Simulation summary

With r2SCAN+D3(BJ)-ATM, we obtain for Cs3At2IBr3Cl3 (Cm, #8) (remark: doubtful: it includes the strain energy of another functional's geometry) a ΔE_f of -1.43 eV atom⁻¹.
Calculations on Si (P21/m) (at 2 GPa) with PET-OMAD-S (machine-learned potential) yield a directionally averaged lattice thermal conductivity κ_L at 300 K of 33.94 W/m-K and an orientation-averaged phonon thermal conductivity at 300 K for isotopically pure material of 34.72 W/m-K. Measurements on Si (diamond, Fd-3m) at ambient pressure find a thermal conductivity of 148 W/(m K).
With DFT-r2SCAN, we obtain for SrOsRuO6 (P312, #149) a theoretical density of 6.366 g/cm3, a ⟨d_NN⟩ of 1.986 Å, a lattice parameter a of 5.280 Å, a unit-cell parameter c of 5.131 Å and an average nearest-neighbor distance around Ru (CN = 6) of 1.970 Å.
Calculations on cadmium sulfide (P63mc, #186) (at 6 GPa) with PBE0 yield a calculated E_g^dir of 3.035 eV. When CdS (zincblende, F-43m) at ambient pressure is measured, the band gap is 2.53 eV (300 K, direct).